Computed values

According to PBEsol on HSE06 geometries, a S_O center in c-In2O3 (charge +3, spin 1/2, about C1 symmetry, nucleus: In with 6 O at 2.11 to 2.22 Å, 4.84 Å from the atom with the most spin) (remark: this charge is never the stable one; the isotropic part lacks core polarization) has a Fermi contact hyperfine parameter a of ¹¹⁵In of -52.6 MHz and a ¹¹⁵In dipolar hyperfine coupling T (A∥ = A_iso + 2T) of 3.17 MHz.